First-principles data

Within HISS, V_O with H and F added, near the amorphous SiO$_{2}$/amorphous InGaZnO$_{4}$ interface (3.3 Å into the amorphous InGaZnO4 from interface 1) (remark: one site in one model; includes a wider rearrangement of the stack; not checked against measurements) is found to have an E$_{b}$ relative to isolated H and F atoms, one each (E$_{b}$ > 0 if bound), E$_{F}$ at the conduction band minimum of a-InGaZnO$_{4}$ of 7.38 eV.